LAK on r2SCAN geometries gives an O atom (bonded to 1 In, 1 Ga and 2 Zn at 1.90 to 2.15 Å) in a-InGaZnO4 at a low density of 5.24 g/cm³ (no defects, quench #4) (remark: such values missed their lab check; a learned potential made the glass) a ¹⁷O C_Q of -2.39 MHz.